{"compound": "low-density amorphous InGaZnO4 (4.75 g/cm³)", "system": "O atom (bonded to 1 In, 1 Ga and 1 Zn; 3.86 Å from the defect) at an O vacancy (charge +2; the missing O was bonded to 1 In, 1 Ga and 1 Zn; nearest metals Zn at 2.3 Å, In at 3.3 Å, Ga at 3.3 Å and In at 3.6 Å)", "method": "r²SCAN", "remark": "not checked against measurements; a learned potential made the glass; without the cell's charged background, about 0.2 eV higher per unit of positive charge; with the core hole its sign may differ", "initial-state oxygen 1s core-electron binding energy minus its mean value in the film without defects [eV]": -0.37, "initial-state ΔBE(O 1s) vs. the same atom without the defect [eV]": 0.16}